NiCoGeO4 in P4122 | DFT-HSE06 | sizes of the largest moments within atomic spheres (Co) 2.52 μB | sizes of the largest moments within atomic spheres (Ni) 1.69 μB
Dy5Mn2O12 in C2/m | DFT-HSE06 (remark: 4f moments left out) | sizes of the largest moments within atomic spheres (Mn) 2.60 μB | sizes of the largest moments within atomic spheres (O) 0.27 μB